DFT results

DFT (r2SCAN) run on rhombohedral lanthanum tungsten nitride (R3c) finished: EFG tensor eigenvalue Vzz for N = -1.40 ×10²¹ V/m², nitrogen electric field gradient (EFG) asymmetry parameter = 0.50, magnitude of the N quadrupole coupling constant = 0.694 MHz, N NQR frequency ν_NQR (highest line) = 0.607 MHz
r²SCAN+rVV10 run on Ag4SbTe2 (C2) finished: EFG tensor eigenvalue Vzz for Sb = 11.9 ×10²¹ V/m², antimony electric field gradient (EFG) asymmetry parameter = 0.69, magnitude of the Sb quadrupole coupling constant = 156 MHz, Sb NQR frequency ν_NQR (highest line) = 43.4 MHz
DFT (r2SCAN) run on Ti2Pd9In (P4/mmm) finished: EFG tensor eigenvalue Vzz for Ti = 0.10 ×10²¹ V/m², titanium electric field gradient (EFG) asymmetry parameter = 0.00, magnitude of the Ti quadrupole coupling constant = 0.581 MHz, Ti NQR frequency ν_NQR (highest line) = 0.124 MHz, EFG tensor eigenvalue Vzz for In = 2.03 ×10²¹ V/m², indium electric field gradient (EFG) asymmetry parameter = 0.00
DFT (r2SCAN) run on orthorhombic Ga3PdSc2 (Fmmm) finished: EFG tensor eigenvalue Vzz for Pd = 9.36 ×10²¹ V/m², palladium electric field gradient (EFG) asymmetry parameter = 0.06, magnitude of the Pd quadrupole coupling constant = 149 MHz, Pd NQR frequency ν_NQR (highest line) = 44.8 MHz
r²SCAN+rVV10 run on tetragonal MgAg2SiSe4 (I-42m) finished: EFG tensor eigenvalue Vzz for Ag = -4.61 ×10²¹ V/m², silver electric field gradient (EFG) asymmetry parameter = 0.00, EFG tensor eigenvalue Vzz for Mg = 1.30 ×10²¹ V/m², magnesium electric field gradient (EFG) asymmetry parameter = 0.00, magnitude of the Mg quadrupole coupling constant = 6.27 MHz, Mg NQR frequency ν_NQR (highest line) = 1.88 MHz
r²SCAN+rVV10 run on monoclinic C12H10HgSe2 (P2_1/c) finished: EFG tensor eigenvalue Vzz for Se = -44.8 ×10²¹ V/m², selenium electric field gradient (EFG) asymmetry parameter = 0.59
DFT (r2SCAN) run on rhombohedral LuLi8O6 (R-3) finished: EFG tensor eigenvalue Vzz for Lu = -6.44 ×10²¹ V/m², lutetium electric field gradient (EFG) asymmetry parameter = 0.00, magnitude of the Lu quadrupole coupling constant = 543 MHz, Lu NQR frequency ν_NQR (highest line) = 116 MHz, EFG tensor eigenvalue Vzz for O = 0.68 ×10²¹ V/m², oxygen electric field gradient (EFG) asymmetry parameter = 0.90
r²SCAN+rVV10 run on trigonal NbTeSe (P3m1) finished: EFG tensor eigenvalue Vzz for Se = -1.63 ×10²¹ V/m², selenium electric field gradient (EFG) asymmetry parameter = 0.00
r²SCAN+rVV10 run on rhombohedral OsLa6SrI12 (R-3) finished: EFG tensor eigenvalue Vzz for Sr = -0.41 ×10²¹ V/m², strontium electric field gradient (EFG) asymmetry parameter = 0.00, magnitude of the Sr quadrupole coupling constant = 3.02 MHz, Sr NQR frequency ν_NQR (highest line) = 0.503 MHz, EFG tensor eigenvalue Vzz for La = -3.99 ×10²¹ V/m², lanthanum electric field gradient (EFG) asymmetry parameter = 0.56
DFT (r2SCAN) run on orthorhombic Cu2CaSi (Cmcm) finished: EFG tensor eigenvalue Vzz for Ca = 2.58 ×10²¹ V/m², calcium electric field gradient (EFG) asymmetry parameter = 0.47, magnitude of the Ca quadrupole coupling constant = 2.54 MHz, Ca NQR frequency ν_NQR (highest line) = 0.532 MHz, EFG tensor eigenvalue Vzz for Cu = 3.02 ×10²¹ V/m², copper electric field gradient (EFG) asymmetry parameter = 0.51
DFT (r2SCAN) run on hexagonal InScSr (P6_3/mmc) finished: EFG tensor eigenvalue Vzz for Sr = -0.60 ×10²¹ V/m², strontium electric field gradient (EFG) asymmetry parameter = 0.00, magnitude of the Sr quadrupole coupling constant = 4.46 MHz, Sr NQR frequency ν_NQR (highest line) = 0.743 MHz, EFG tensor eigenvalue Vzz for Sc = 2.95 ×10²¹ V/m², scandium electric field gradient (EFG) asymmetry parameter = 0.00
DFT (r2SCAN) run on trigonal Ir2BaP2 (P3_221) finished: EFG tensor eigenvalue Vzz for Ba = 6.67 ×10²¹ V/m², barium electric field gradient (EFG) asymmetry parameter = 0.66, magnitude of the Ba quadrupole coupling constant = 38.0 MHz, Ba NQR frequency ν_NQR (highest line) = 20.4 MHz, EFG tensor eigenvalue Vzz for P = -2.01 ×10²¹ V/m², phosphorus electric field gradient (EFG) asymmetry parameter = 0.58